Simulation summary

TaNbGe (I4mm) by PET-OMat-S (machine-learned potential) (remark: without LO-TO splitting) → highest optical phonon frequency at Γ 203 1/cm
MoPt2-type VPt₂, biaxially strained by +1% in the (001) plane by MEAM (force field) (remark: without LO-TO splitting) → highest optical phonon frequency at Γ 306 1/cm
SrBaO₄ (C2/m) by PET-MAD-S 1.6 (machine-learned potential) (remark: without LO-TO splitting) → highest optical phonon frequency at Γ 891 1/cm
low-pressure magnesium boron nitride, under 12 GPa by PBEsol (remark: without LO-TO splitting) → highest optical phonon frequency at Γ 1886 1/cm
Cs₂YbCl₄ (I4/mmm), under 3 GPa by PBEsol (remark: without LO-TO splitting) → highest optical phonon frequency at Γ 308 1/cm
NbCu₃ (I4/mmm) by PBEsol (remark: without LO-TO splitting) → highest optical phonon frequency at Γ 241 1/cm
AlGa₃P₃As (R3m) by PET-OMat-S (machine-learned potential) (remark: without LO-TO splitting) → highest optical phonon frequency at Γ 430 1/cm
MgZnS₂ (I4̄2d) by HISS (remark: without LO-TO splitting) → highest optical phonon frequency at Γ 360 1/cm